Simulation summary

1. K3Cr3TiO8 (space group R-3m): r2SCAN+U magnitude of e²qQ/h at the Cr site 5.31 MHz, highest Cr NQR frequency 2.74 MHz, main component V_zz of the EFG tensor at Ti 3.46 ×10²¹ V/m², η of the EFG at Ti 0.00, magnitude of e²qQ/h at the Ti site 20.7 MHz, highest Ti NQR frequency 4.43 MHz
2. Y8GeSe4S3 (space group R-3m): DFT-r2SCAN ΔH_f -2.04 eV/atom